First-principles data

La2Si2O7 in the amorphous state, reaction Si-O + H2 → Si-H + H-O of one molecule with one Si-O bond, at one 1.59 Å bond picked for a low transition state, with the attacked Si bonded to 4 O, and the leaving O to 1 Si and 2 La at angles of 94° and 114° to the bond, with the molecule beside it, before it reacts
functional: r2SCAN+rVV10
remark: a learned potential made the glass
Si(attacked)–O(leaving) distance: 1.58 Å
distance between the attacked Si and the attacking H of the molecule: 3.59 Å
distance between the molecule's attacking and transferred hydrogen atoms: 0.75 Å
distance of the transferred hydrogen atom from the leaving oxygen atom: 2.94 Å

a-SiO_x with x = 1.75 (simulation cell: Si40O70), reaction Si-O + HCl → Si-Cl + H-O of one molecule with one Si-O bond, at one 1.65 Å bond picked for a low transition state, with the attacked Si bonded to 3 O and 1 Si, and the leaving O to 2 Si at an angle of 135° to the bond, at the transition state
functional: r2SCAN+rVV10
remark: the glass is a bond-switching model
Si(attacked)–O(leaving) distance: 2.18 Å
d(Si–Cl) between the attacked atom and the Cl from the molecule: 2.26 Å
separation between the incoming molecule's Cl and the transferred H: 2.19 Å
distance of the transferred hydrogen atom from the leaving oxygen atom: 0.98 Å

a-SiO2 (normal density, bond-switching model), reaction Si-O + HBr → Si-Br + H-O of one molecule with one Si-O bond, initial state with the molecule next to one 1.64 Å bond chosen for a low-lying TS, where the attacked Si has 4 O neighbors and the leaving O has 2 Si, at 113° to that bond
functional: r2SCAN+rVV10
remark: the glass is a bond-switching model
Si(attacked)–O(leaving) distance: 1.65 Å
d(Si–Br) between the attacked atom and the Br from the molecule: 3.57 Å
separation between the incoming molecule's Br and the transferred H: 1.43 Å
distance of the transferred hydrogen atom from the leaving oxygen atom: 2.67 Å

borophosphosilicate glass with a 3:2:14 molar ratio of boron to phosphorus to silicon (model composition Si28B6P4O75), reaction Si-O + HCl → Si-Cl + H-O of one molecule with one Si-O bond, one 1.61 Å bond taken as typical, in a 147° Si–O–Si linkage with 4 O on the attacked Si and 2 Si on the leaving-group O, reactant state with the molecule nearby
functional: r2SCAN+rVV10
remark: the glass is a bond-switching model
Si(attacked)–O(leaving) distance: 1.61 Å
d(Si–Cl) between the attacked atom and the Cl from the molecule: 4.15 Å
separation between the incoming molecule's Cl and the transferred H: 1.31 Å
distance of the transferred hydrogen atom from the leaving oxygen atom: 5.65 Å